Simulation summary

formula; space group; case; method; remark; result; experimental value
Ta2Nb3CN4; P-6m2; Mo substituting for Nb (site 2 of 2), 1 in 12; mBEEF; -; electronic DOS in a window of about ±0.4 eV centered on the Fermi energy 0.237 states/eV per atom; -
Pd3In2As; Cmc21; (010) surface, 10.2 Å film; HSE06; doubtful: it includes the strain energy of another functional's geometry; surface energy 1.0 J/m2; -
Fe2Hf3Si4; C2/m; neutral Vac_Fe defect, 36-atom cell, from the pure elements; r2SCAN; doubtful: it includes the strain energy of another functional's geometry; formation energy 0.9 eV; -
CdCu2HfS4; Fmm2; -; HSE06; -; "cell parameter a 7.969 Å; unit cell dimension b 7.973 Å; lattice constant c 10.81 Å; calculated density 5.281 g/cm^3; average nearest-neighbor distance ⟨dNN⟩ 2.381 Å; average nearest-neighbor distance around Hf (CN = 4) 2.396 Å"; -
ScOCl; Pmmn; sheet, 3 layers; SG4; -; E_vac − E_VBM 8.1 eV; -
CN2Nb2W; P-6m2; -; PBEsol; -; electronic DOS in a window of about ±0.4 eV centered on the Fermi energy 0.256 states/eV per atom; -
Mo3W5(110) slab; P4/mmm; 4.4 Å film; WC; doubtful: it includes the strain energy of another functional's geometry; surface energy 3.4 J/m2; -
2H-BaNiO3; P63/mmc; Fe substituting for Ni, 1 in 6; PBEsol; -; "calculated largest Eg near the Fermi energy 0.712 eV; calculated gap between the highest occupied and lowest unoccupied levels 0.000 eV"; -
MoO6Zr2; C2/m; -; PBEsol; -; formation energy from the elements -2.9 eV per atom; -
Cu4NiPt4(001) slab; I4/mmm; 5.5 Å film; EAM (force field); -; surface energy 2.3 J/m2; -
CoCu; P3m1; Ni substituting for Co (site 5 of 7), 14.3% Ni; PBEsol; -; "electronic DOS in a window of about ±0.4 eV centered on the Fermi energy 0.788 states/eV per atom; spin polarisation near the Fermi level -52.25 %; total spin magnetic moment of the cell 10.13 μB; maximum local spin moment 1.655 μB"; -
Mg7InSn2; I4/mmm; Bi substituting for Sn, 10% Bi; PBEsol; -; electronic DOS in a window of about ±0.4 eV centered on the Fermi energy 0.290 states/eV per atom; -
Mg2Pb2Se3Te(010) slab; P1; 8.3 Å film; MS1; -; E_vac − E_VBM 4.9 eV; -
Cu3Ni8(100) slab; C2/m; 7.5 Å film; PBEsol; -; surface energy 2.7 J/m2; -
ScPd; Cmcm; (110) surface, 9.4 Å film; PBEsol; -; surface energy 1.6 J/m2; -
chalcopyrite AgGaSe2; I-42d; Pd_Ag defect, 1 in 10; LDA; doubtful: the moment doesn't fit the electron count, so bands are partly filled on this k-mesh; "total spin magnetic moment of the cell 0.856 μB; maximum local spin moment 0.401 μB"; -
As5Co3La3Ni3P; Cmme; close pair; PET-OMat-S (machine-learned potential); -; defect–defect interaction energy (negative if attractive) -0.070 eV; -
NiSe; P-3m1; neutral Vac_Ni defect, 36-atom cell, Ni-rich; PET-OMat-S (machine-learned potential); doubtful: it includes the strain energy of another functional's geometry; formation energy 1.0 eV; -
SbTeU; P4/nmm; neutral Vac_Sb defect, 24-atom cell; LDA; doubtful; total spin magnetic moment of the cell 20.05 μB; -
Ca2O8SrV2; C2/m; -; vdW-DF3-opt2; -; directionally averaged hole effective mass (harmonic mean) 2.748 m₀; -
BBaF3O; P2_1/c; H_F defect (site 2 of 3), 1 in 24; HISS; doubtful: the cell isn't fully relaxed; "calculated largest Eg near the Fermi energy 7.316 eV; calculated gap between the highest occupied and lowest unoccupied levels 7.316 eV"; -
Ni6Sc2Si; -; film, in (100) orientation,, about 8 Å thick (on the ordered crystal's own axes), with Co for the outermost Ni; r2SCAN; doubtful; E_vac − EF 4.1 eV; -
Au2PRbSe4(010) slab; I222; 16.0 Å film; HSE06; -; CBM depth below vacuum 3.3 eV; -
Pb2SSe2Sn; P-3m1; -; MACE-MPA-0 (machine-learned potential); -; frequency of the lowest Γ-point optical mode (negative values denote imaginary frequencies) 36.15 cm⁻¹; -
AsRhTe; -; film, in (001) orientation,, about 12 Å thick, with P for the outermost As; PBEsol; -; CBM depth below vacuum 4.8 eV; -
GeO4Sn; Pmmm; -; HISS; -; calculated minimum direct energy gap 3.986 eV; -
Pd4W(001) slab; I4/m; 7.6 Å film; WC; -; E_vac − EF 4.8 eV; -
NbS2; Cm; -; r²SCAN+D3(BJ); -; bulk modulus 53 GPa; NbS2 (phase not stated): bulk modulus = 57 GPa
O3V; C2/m; P_O defect (site 3 of 6), 8.33% P; rVV10; -; "total spin magnetic moment of the cell 3 μB; maximum local spin moment 0.953 μB"; -
Br2Cl4K2Mn(101) slab; I4/mmm; 5.7 Å film; vdW-DF-C09; -; E_vac − E_VBM 6.2 eV; -
AuBiK2; Cmcm; Zn_Au defect, 12.5% Zn; HSE06; -; "calculated largest Eg near the Fermi energy 1.064 eV; calculated gap between the highest occupied and lowest unoccupied levels 0.000 eV"; -
Ga2GeRh2; P-3m1; Si_Ga defect, 1 in 12; r2SCAN; -; ΔE_sub 0.0 eV; -